We ran PBEsol on Zr6Pt2Pb [I4/mcm] and found that its magnetic moment is 0.00 μB per atom. We ran Meep, on r2SCAN with the gap of HSE06 on rhombohedral Sn3Ti4Pb7O21 [R3] and found that its efficiency of a flat lens's zone at 633 nm is 56 %. We ran r2SCAN+U+rVV10 on triclinic Ni3Na2O7 [P-1] and found that its shear modulus is 43 GPa and its Young's modulus is 113 GPa. When Gd2Po4O11 [C2/c] is calculated with HSE06, on the structure from r2SCAN, of the electrons alone, at long wavelengths, the birefringence in HSE06 is 0.083 and the refractive index in HSE06 is 2.362. When rhombohedral SnBiTe2 [R-3m] is calculated with r2SCAN+rVV10, the density is 7.58 g/cm³, the energy above competing phases is 116 meV/atom, the cohesive energy is 2.90 eV/atom and the states at Fermi level is 0.53 per eV per atom. We ran Boltzmann transport at a constant relaxation time (r2SCAN's bands fitted to HSE06's, with spin-orbit coupling) on rhombohedral WSc2B6 [R-3m] (temperature: 600, bands: hse06) and found that its Seebeck coefficient without doping at 600 K is -42 μV/K. When ZnO [F-43m] is calculated with r²SCAN, the formation energy is -1.63 eV per atom. In the lab, ZnO (zincite, P63mc) shows a formation enthalpy of -83.7 kcal/mol (298 K). When the (111) surface of RbKPdP2 [Cmc21] is calculated with r2SCAN+rVV10 (remark: may be polar), the surface energy is 0.55 J/m². We ran r²SCAN on layered hexagonal MoMgN2 (10-10) and found that its ionization energy is 3.37 eV. When monoclinic AlFeMn4K2O12 [C2/m] is calculated with r2SCAN+U, the volume is 13.8 Å³ per atom. We ran r2SCANh on cubic ThBeO3 [Pm-3m] and found that its magnetic moment is 0.00 μB per atom. We ran r²SCAN on orthorhombic Ir3VTa2Ge3 (101) [Imm2] (remark: may be polar) and found that its surface energy is 2.14 J/m².